DFT results

- NaYMgWO6 (No. 4): r2SCAN meta-GGA bulk modulus K 141 GPa
- potassium manganese phosphide (KMnP) (No. 129): r²SCAN+rVV10 bulk modulus K 35 GPa
- Sr2CaPt intermetallic (No. 63): r²SCAN+rVV10 bulk modulus K 24 GPa
- BaTiOF4 (No. 57): r2SCAN meta-GGA bulk modulus K 61 GPa
- strontium palladium gallium silicide (Sr2Pd4Ga3Si) (No. 115): r2SCAN meta-GGA bulk modulus K 90 GPa
- Fe4Rh2Pd3 intermetallic (No. 164): r2SCAN meta-GGA bulk modulus K 190 GPa
- Y2Co2Ru intermetallic (No. 15): r2SCAN meta-GGA bulk modulus K 100 GPa
- Ti2Fe3Sn intermetallic (No. 194): r2SCAN meta-GGA bulk modulus K 124 GPa
- ZrAgGa2 intermetallic (No. 123): r2SCAN meta-GGA bulk modulus K 113 GPa
- CaIn2Bi (P4/mmm): r²SCAN+rVV10 bulk modulus K 42 GPa
- strontium rhodium titanium oxide (Sr4Rh2TiO9) (No. 150): r2SCAN meta-GGA bulk modulus K 117 GPa
- MgZr4Rh intermetallic (No. 123): r2SCAN meta-GGA bulk modulus K 88 GPa
- VNi6Pd (P4/mmm): r2SCAN meta-GGA bulk modulus K 216 GPa
- Rb4Ag2SbAs (Amm2): r²SCAN+rVV10 bulk modulus K 20 GPa
- zinc gallium arsenide (ZnGa3As4) (No. 121): r2SCAN meta-GGA bulk modulus K 70 GPa
- TiRuZn4 intermetallic (No. 216): r2SCAN meta-GGA bulk modulus K 159 GPa
- CaCr2Al20 (Fd-3m): r2SCAN meta-GGA bulk modulus K 88 GPa
- tin molybdenum selenide (SnMo6Se8) (No. 148): r2SCAN meta-GGA bulk modulus K 64 GPa
- uranium nickel germanide (UNiGe) (No. 62): r2SCAN meta-GGA bulk modulus K 94 GPa
- ThRu2 intermetallic (No. 227): r2SCAN meta-GGA bulk modulus K 178 GPa
- NbCoRuAl intermetallic (No. 216): r2SCAN meta-GGA bulk modulus K 215 GPa
- Ba4Y2Cu5FeO14 (Cmmm): r²SCAN+U bulk modulus K 124 GPa
- silver copper scandium oxide (AgCuSc2O4) (No. 187): r2SCAN meta-GGA bulk modulus K 143 GPa
- La2Ni6Al intermetallic (No. 164): r2SCAN meta-GGA bulk modulus K 109 GPa